Calculated properties

formula & system & method & remark & result \\
\hline
tantalum at the coincidence-lattice interface of rhodium (111) with the titanium-terminated (111) face of TiN & on the most loosely packed Rh site, 1.00 nm²/solute, 16:13 matched surface cells, rotated 13.9°, TiN strained by -0.4%/-0.4% & r2SCAN & not checked against measurements; an idealized interface, with no sites tried inside the TiN & segregation energy relative to a substitutional site in bulk Rh (negative = favorable segregation) 1.60 eV \\
wurtzite GaN co-doped with Zn (8.33% of cation sites) and Sn (8.33% of cation sites) & zero stress, one Ga$_{40}$Zn$_4$Sn$_4$N$_{48}$ SQS supercell, best unconstrained minimum-energy path found for switching 48 f.u. & r2SCAN & not checked against measurements & polarization switching barrier 108.5 meV per formula unit \\